Calculations on two-step (AB) thermal ALD of Co on single-crystal Co(0001), A = Co(CH2CHCH2)(CO)3, B = CH3CH2OH (doses: 10 Pa for 2 s then 100 Pa for 10 s, with 5 s purges) with a mean-field microkinetic model on RPBE//rev-vdW-DF2 (worse than guessing on published processes) (remark: this model missed its lab check; the model has no sink for the precursor's carbon, so any that stays limits growth; saturation is unsure, as dense layers rebuild the surface; no growth of Co, with solid C favoured; that may be false, as this functional puts deposition too far uphill) yield a net growth per cycle (GPC) of Co at 100 °C of 0.0054 atoms/nm², a net growth per cycle (GPC) of Co at 200 °C of 0.0080 atoms/nm², a net growth per cycle (GPC) of Co at 300 °C of 0.014 atoms/nm² and a net growth per cycle (GPC) of Co at 400 °C of 0.027 atoms/nm².